First-principles data

initially unpassivated platinum (111) surface with iodine adsorbed to an areal density of 1.2 atoms/nm² (0.80 nm² surface cell) was studied in r²SCAN+rVV10 (remark: from a provisional projection; r2SCAN+rVV10's magnetism here may be an artefact), where its mean ICOHP of the intact Pt–Pt back bonds before modification, for surface Pt bonded to 1 I of the added atoms equals -1.08 eV and its final-state average ICOHP of the unbroken back bonds to Pt of surface Pt atoms having 1 added I neighbors equals -1.00 eV.